Calculated properties

Task: estimate the HSE06 hybrid DFT result for SrCaVO3 [P2/m, monoclinic] (1/1 SL) (remark: not the ground state).
Answer: density 4.705 g/cm³, mean distance to the nearest neighbour 2.327 Å, lattice constant a 5.872 Å, lattice constant b 3.386 Å, lattice constant c 8.047 Å and β of the conventional cell 90.05 °

Q: What does DFT (PBEsol) give for rutile-type calcium bromide?
A: The lattice constant a is 6.740 Å, the lattice constant c is 4.329 Å, the density is 3.375 g/cm³, the mean distance to the nearest neighbour is 2.869 Å and the mean distance from Br to its 3 nearest neighbours is 2.874 Å.
Experiment gives CaBr2 (Pnnm) a density of 3.353 g/cm³ (given as specific gravity).

Task: estimate the rev-vdW-DF2 result for MnSeS [P3m1, trigonal] (3/3 SL).
Answer: net moment 0.90 μB per atom

Q: What does r2SCAN meta-GGA give for Ru3Ir [P63/mmc]?
A: The volume is 13.7 Å³ per atom.